outward migration of fluorine at Al(111), 2.0 F atoms/nm², from the lowest-energy site at a depth of 2.15–4.3 Å to the lowest-energy site within 2.15 Å below the surface by r2SCAN+rVV10 on rescaled rev-vdW-DF2 geometries (remark: not checked against measurements) → overall barrier height excluding zero-point energy 0.73 eV
amorphous InGaZnO4 with 6.9 OH per nm², etch step *Ga + *OH + HI(g) → *Ga-I + H2O(g) (HI turning OH into H2O, with its I going to Ga), 1.16 nm² cell by rev-vdW-DF2//r2SCAN+rVV10 (remark: not checked against measurements; no saddle was found; one patch of a glass that a learned potential made; the barrier from the intact adsorbed state is unknown; the surface is metastable, as it has a lower form) → effective barrier including desorption, defined as the largest rise from any state to a later state 0.64 eV